Relaxed structures from a DFT study of TiAl (P4/mmm); L10 structure, in hydrostatic tension

They can include metastable forms, forms that only their symmetry keeps from distorting, and reference structures, such as a clean host or a free molecule. Many lattices were held, and may come from another functional.

The crystal (TiAl), relaxed in r2SCAN with its hydrostatic tensile strain held at 0.8%:
{"group": "P4/mmm", "cell": {"a": 2.833, "c": 4.095}, "sites": [["Al", "1d", 0.5, 0.5, 0.5], ["Ti", "1a", 0, 0, 0]]}

The crystal (TiAl), relaxed in r2SCAN with its hydrostatic tensile strain held at 2%:
{"group": "P4/mmm", "cell": {"a": 2.866, "c": 4.146}, "sites": [["Al", "1d", 0.5, 0.5, 0.5], ["Ti", "1a", 0, 0, 0]]}

The crystal (TiAl), relaxed in r2SCAN with its hydrostatic tensile strain held at 4%:
{"group": "P4/mmm", "cell": {"a": 2.921, "c": 4.232}, "sites": [["Al", "1d", 0.5, 0.5, 0.5], ["Ti", "1a", 0, 0, 0]]}

The crystal (TiAl), relaxed in r2SCAN with its hydrostatic tensile strain held at 6%:
{"group": "P4/mmm", "cell": {"a": 2.975, "c": 4.318}, "sites": [["Al", "1d", 0.5, 0.5, 0.5], ["Ti", "1a", 0, 0, 0]]}

The crystal (TiAl), relaxed in r2SCAN with its hydrostatic tensile strain held at 8%:
{"group": "P4/mmm", "cell": {"a": 3.03, "c": 4.403}, "sites": [["Al", "1d", 0.5, 0.5, 0.5], ["Ti", "1a", 0, 0, 0]]}

The crystal (TiAl), relaxed in r2SCAN with its hydrostatic tensile strain held at 10%:
{"group": "P4/mmm", "cell": {"a": 3.085, "c": 4.49}, "sites": [["Al", "1d", 0.5, 0.5, 0.5], ["Ti", "1a", 0, 0, 0]]}

The crystal (TiAl), relaxed in r2SCAN with its hydrostatic tensile strain held at 12%:
{"group": "P4/mmm", "cell": {"a": 3.139, "c": 4.576}, "sites": [["Al", "1d", 0.5, 0.5, 0.5], ["Ti", "1a", 0, 0, 0]]}

The crystal (TiAl), relaxed in r2SCAN with its hydrostatic tensile strain held at 14%:
{"group": "P4/mmm", "cell": {"a": 3.193, "c": 4.663}, "sites": [["Al", "1d", 0.5, 0.5, 0.5], ["Ti", "1a", 0, 0, 0]]}

The crystal (TiAl), relaxed in r2SCAN with its hydrostatic tensile strain held at 18%:
{"group": "P4/mmm", "cell": {"a": 3.3, "c": 4.841}, "sites": [["Al", "1d", 0.5, 0.5, 0.5], ["Ti", "1a", 0, 0, 0]]}

The crystal (TiAl), relaxed in r2SCAN with its hydrostatic tensile strain held at 20%:
{"group": "P4/mmm", "cell": {"a": 3.355, "c": 4.927}, "sites": [["Al", "1d", 0.5, 0.5, 0.5], ["Ti", "1a", 0, 0, 0]]}

The crystal (TiAl), relaxed in r2SCAN with its hydrostatic tensile strain held at 16%:
{"group": "P4/mmm", "cell": {"a": 3.247, "c": 4.752}, "sites": [["Al", "1d", 0.5, 0.5, 0.5], ["Ti", "1a", 0, 0, 0]]}

The crystal (TiAl), relaxed in PBEsol with its hydrostatic tensile strain held at 0.8%:
{"group": "P4/mmm", "cell": {"a": 2.819, "c": 4.072}, "sites": [["Al", "1d", 0.5, 0.5, 0.5], ["Ti", "1a", 0, 0, 0]]}

The crystal (TiAl), relaxed in PBEsol with its hydrostatic tensile strain held at 2%:
{"group": "P4/mmm", "cell": {"a": 2.852, "c": 4.121}, "sites": [["Al", "1d", 0.5, 0.5, 0.5], ["Ti", "1a", 0, 0, 0]]}

The crystal (TiAl), relaxed in PBEsol with its hydrostatic tensile strain held at 4%:
{"group": "P4/mmm", "cell": {"a": 2.907, "c": 4.204}, "sites": [["Al", "1d", 0.5, 0.5, 0.5], ["Ti", "1a", 0, 0, 0]]}

The crystal (TiAl), relaxed in PBEsol with its hydrostatic tensile strain held at 6%:
{"group": "P4/mmm", "cell": {"a": 2.962, "c": 4.288}, "sites": [["Al", "1d", 0.5, 0.5, 0.5], ["Ti", "1a", 0, 0, 0]]}

The crystal (TiAl), relaxed in PBEsol with its hydrostatic tensile strain held at 8%:
{"group": "P4/mmm", "cell": {"a": 3.017, "c": 4.372}, "sites": [["Al", "1d", 0.5, 0.5, 0.5], ["Ti", "1a", 0, 0, 0]]}

The crystal (TiAl), relaxed in PBEsol with its hydrostatic tensile strain held at 10%:
{"group": "P4/mmm", "cell": {"a": 3.072, "c": 4.455}, "sites": [["Al", "1d", 0.5, 0.5, 0.5], ["Ti", "1a", 0, 0, 0]]}

The crystal (TiAl), relaxed in PBEsol with its hydrostatic tensile strain held at 12%:
{"group": "P4/mmm", "cell": {"a": 3.127, "c": 4.538}, "sites": [["Al", "1d", 0.5, 0.5, 0.5], ["Ti", "1a", 0, 0, 0]]}

The crystal (TiAl), relaxed in PBEsol with its hydrostatic tensile strain held at 14%:
{"group": "P4/mmm", "cell": {"a": 3.182, "c": 4.622}, "sites": [["Al", "1d", 0.5, 0.5, 0.5], ["Ti", "1a", 0, 0, 0]]}

The crystal (TiAl), relaxed in PBEsol with its hydrostatic tensile strain held at 18%:
{"group": "P4/mmm", "cell": {"a": 3.293, "c": 4.788}, "sites": [["Al", "1d", 0.5, 0.5, 0.5], ["Ti", "1a", 0, 0, 0]]}

The crystal (TiAl), relaxed in PBEsol with its hydrostatic tensile strain held at 20%:
{"group": "P4/mmm", "cell": {"a": 3.348, "c": 4.869}, "sites": [["Al", "1d", 0.5, 0.5, 0.5], ["Ti", "1a", 0, 0, 0]]}

The crystal (TiAl), relaxed in PBEsol with its hydrostatic tensile strain held at 16%:
{"group": "P4/mmm", "cell": {"a": 3.238, "c": 4.704}, "sites": [["Al", "1d", 0.5, 0.5, 0.5], ["Ti", "1a", 0, 0, 0]]}

The crystal (TiAl), relaxed in RPBE with its hydrostatic tensile strain held at 0.8%:
{"group": "P4/mmm", "cell": {"a": 2.868, "c": 4.137}, "sites": [["Al", "1d", 0.5, 0.5, 0.5], ["Ti", "1a", 0, 0, 0]]}

The crystal (TiAl), relaxed in RPBE with its hydrostatic tensile strain held at 2%:
{"group": "P4/mmm", "cell": {"a": 2.902, "c": 4.188}, "sites": [["Al", "1d", 0.5, 0.5, 0.5], ["Ti", "1a", 0, 0, 0]]}

The crystal (TiAl), relaxed in RPBE with its hydrostatic tensile strain held at 4%:
{"group": "P4/mmm", "cell": {"a": 2.957, "c": 4.273}, "sites": [["Al", "1d", 0.5, 0.5, 0.5], ["Ti", "1a", 0, 0, 0]]}

The crystal (TiAl), relaxed in RPBE with its hydrostatic tensile strain held at 6%:
{"group": "P4/mmm", "cell": {"a": 3.013, "c": 4.359}, "sites": [["Al", "1d", 0.5, 0.5, 0.5], ["Ti", "1a", 0, 0, 0]]}

The crystal (TiAl), relaxed in RPBE with its hydrostatic tensile strain held at 8%:
{"group": "P4/mmm", "cell": {"a": 3.069, "c": 4.443}, "sites": [["Al", "1d", 0.5, 0.5, 0.5], ["Ti", "1a", 0, 0, 0]]}

The crystal (TiAl), relaxed in RPBE with its hydrostatic tensile strain held at 10%:
{"group": "P4/mmm", "cell": {"a": 3.125, "c": 4.528}, "sites": [["Al", "1d", 0.5, 0.5, 0.5], ["Ti", "1a", 0, 0, 0]]}

The crystal (TiAl), relaxed in RPBE with its hydrostatic tensile strain held at 12%:
{"group": "P4/mmm", "cell": {"a": 3.181, "c": 4.613}, "sites": [["Al", "1d", 0.5, 0.5, 0.5], ["Ti", "1a", 0, 0, 0]]}

The crystal (TiAl), relaxed in RPBE with its hydrostatic tensile strain held at 14%:
{"group": "P4/mmm", "cell": {"a": 3.237, "c": 4.698}, "sites": [["Al", "1d", 0.5, 0.5, 0.5], ["Ti", "1a", 0, 0, 0]]}

The crystal (TiAl), relaxed in RPBE with its hydrostatic tensile strain held at 18%:
{"group": "P4/mmm", "cell": {"a": 3.351, "c": 4.862}, "sites": [["Al", "1d", 0.5, 0.5, 0.5], ["Ti", "1a", 0, 0, 0]]}

The crystal (TiAl), relaxed in RPBE with its hydrostatic tensile strain held at 20%:
{"group": "P4/mmm", "cell": {"a": 3.408, "c": 4.944}, "sites": [["Al", "1d", 0.5, 0.5, 0.5], ["Ti", "1a", 0, 0, 0]]}

The crystal (TiAl), relaxed in RPBE with its hydrostatic tensile strain held at 16%:
{"group": "P4/mmm", "cell": {"a": 3.295, "c": 4.778}, "sites": [["Al", "1d", 0.5, 0.5, 0.5], ["Ti", "1a", 0, 0, 0]]}
